Simulation summary

r2SCAN+rVV10 run on Li2CaBr4 in C2/m finished: splitting of the top two valence bands = 0.21 eV
r²SCAN run on zinc hydroxide phosphate in Pnnm, No. 58 finished: splitting of the top two valence bands = 0.00 eV
r2SCAN+rVV10 run on C7H12O6 in P21, No. 4 finished: splitting of the top two valence bands = 0.00 eV
r²SCAN run on Rb2HAsO4·2H2O in P21/c, No. 14 finished: splitting of the top two valence bands = 0.00 eV
r2SCAN+rVV10 run on C23H15BrO in P21 finished: splitting of the top two valence bands = 0.07 eV
r²SCAN run on Ca2Na3O6Sb in Fddd, No. 70 finished: splitting of the top two valence bands = 0.00 eV
r2SCAN+rVV10 run on CEr2I2 in P-3m1, No. 164 finished: splitting of the top two valence bands = 0.00 eV
r²SCAN run on apatite-type Sr5(PO4)3F finished: splitting of the top two valence bands = 0.00 eV
r²SCAN run on Be3P3Tb in R-3, No. 148 finished: splitting of the top two valence bands = 0.00 eV
r2SCAN+rVV10 run on Cs2AgNbS4 in Fddd finished: splitting of the top two valence bands = 0.00 eV
r²SCAN run on SrBe2N2 in I4/mcm finished: splitting of the top two valence bands = 0.10 eV
r²SCAN run on Pb8Cd(BO3)6 in R-3 finished: splitting of the top two valence bands = 0.01 eV